Computed values

With B3LYP-D3(BJ) saddle energies with OrbMol vibrations in Eyring rates, we obtain for HF with TFA additive at 260 °C, 3000 Pa (remark: the pressure is the additive's, beside 1,000 Pa of HF) a helper's share of the nitride's rate of 0.89, a log10 of the nitride's etch rate in nm/min of -1.85 and a log10 of the selectivity for nitride of 3.63.